First-principles data

Calculations on a two-dimensional (2D) nanosheet of TiNbMoS6 with WC (remark: doubtful: it includes the strain energy of another functional's geometry) yield an E_mix (reference: Ti2MoS6 and Nb2MoS6 sheets of the same type) of 12.13 meV atom⁻¹.